First-principles data

When the post-reaction complex of the gas-phase ligand exchange ScBr₃ + Al(N(CH₃)₂)3 → Sc(N(CH₃)₂)Br₂ + Al(N(CH₃)₂)2Br (singlet) is calculated with ωB97X-D3(BJ), the scissile Sc–Br bond distance is 4.69 Å, the Mayer bond order (MBO) of the Sc–Br bond cleaved during the reaction is 0.00, the scissile Al–N bond distance is 1.95 Å, the Mayer bond order (MBO) of the Al–N bond cleaved during the reaction is 0.61, the Sc–N distance (bond formed in the reaction) is 2.13 Å and the MBO(Sc–N) for the bond formed during the reaction is 0.61.